Task: estimate the r²SCAN result for HfO2:(Ca,W) in the polar Pca2₁ phase, on 3.12% and 3.12% of cation sites respectively (zero stress, one Hf30CaWO64 SQS supercell, coherent switching, oxygen moving across the cation planes, Pbcm pathway) (remark: the same calculation in r2SCAN+rVV10 missed its lab check; real films switch at far lower fields).
Answer: intrinsic Ec from the steepest slope of the path (forward) 19.7 MV/cm and theoretical intrinsic coercivity from the steepest slope of the polarization-reversal path, backward 20.6 MV/cm

Q: What does r²SCAN+rVV10 give for single Cd atom on freestanding 1T-SnS2 monolayer with one S vacancy in the top S layer (adsorption from the upper side, relaxed) (remark: this method missed its lab check)?
A: The height above the mid-plane of the sheet is 1.94 Å.

Q: What does harmonic transition-state theory on RPBE//rev-vdW-DF2 give for the reaction AlH(CH3)2* → Al(CH3)2* + H* on Al-terminated Al3Ti(110) precovered with 3.6 N(CH3)2 per nm² (1.4 nm² cell) (remark: the layer rearranges into a higher form than its reference, and a lower one may exist; any barrier to entering the layer is left out; only an estimate, as no saddle converged)?
A: The log10(sr) at 300 °C, with sr the reactive sticking coefficient without blocking by the layer is -7.2.

Task: estimate the r²SCAN result for decohesion between adjacent (101) planes in TaAl3 (space group I4/mmm) (D022 structure, cut plane spacing 0.87 Å, both fracture faces Al-terminated) (remark: r2SCAN probably overstates the clean faces' magnetism).
Answer: unrelaxed E_sep (opening δ = 0.15 Å) 0.109 J/m2, unrelaxed E_sep (opening δ = 0.3 Å) 0.381 J/m2, unrelaxed E_sep (opening δ = 0.45 Å) 0.752 J/m2, unrelaxed E_sep (opening δ = 0.6 Å) 1.166 J/m2, unrelaxed E_sep (opening δ = 0.64 Å) 1.280 J/m2 and unrelaxed E_sep (opening δ = 0.8 Å) 1.731 J/m2

Q: What does optB88-vdW//rev-vdW-DF2 give for oxygen-assisted abstraction Ir(CH2CHCH2)3* + O* → Ir(CH2CHCH2)2(CH2CHCH)* + OH* on Ir(211) precovered with 7.7 O per nm² (periodic surface cell of 1.82 square nanometres) (remark: the same calculation in rev-vdW-DF2 missed its lab check on clean surfaces' barriers; a lower path, on which other bonds change too, may exist; it binds differently on the clean surface; the clean surface's cell may differ in width)?
A: The difference in gas-referenced transition-state energy between the covered and clean surfaces (covered − clean) is 3.88 eV.

Task: estimate the rev-vdW-DF2 result for the reaction Rh(CH3C(O)CHC(CH2)O)* → Rh* + CH3C(O)CHC(CH2)O* on Rh(100) (remark: this method puts whole depositions too far uphill).
Answer: ΔE of reaction with adsorbates at infinite separation 0.05 eV

Task: estimate the r²SCAN-D4/SMD//B3LYP-D4 result for Si–O bond breaking by HF2⁻ in aqueous solution for Si(CH2SiH3)(OH)2–OSiH3, a cluster model of a low-k dielectric film or silane monolayer (3 additional explicit water molecules, 1 M etchant, associative mechanism) (remark: this method missed its lab check).
Answer: ΔG‡ at 25 °C (maximum rise in G from the reactants or any prior minimum) 51.8 kJ mol⁻¹ and log10 of the Eyring rate constant per bond (s⁻¹) at 25 °C and 1 M etchant 3.7

Q: What does HSE06 give for chlorine adatom on a single layer of BiOCl in vacuum, with no substrate?
A: The stable charge state at midgap Fermi level is -1 e, the highest thermodynamically stable charge state is 1 e and the smallest stable q (signed) is -1 e.